crystal	symmetry	theory	remark	E_form [eV atom⁻¹]
CsKAuSb	Ama2, No. 40	r2SCAN	-	-0.6
Ru₂AgCu₃	Amm2, No. 38	AM05	doubtful: it includes the strain energy of another functional's geometry	0.5
ordered PbGe₀.₅Si₀.₅	P3m1, No. 156	OFR2	doubtful: it includes the strain energy of another functional's geometry	0.3
TaRh₂Al	I4/mmm, No. 139	r2SCAN	-	-0.8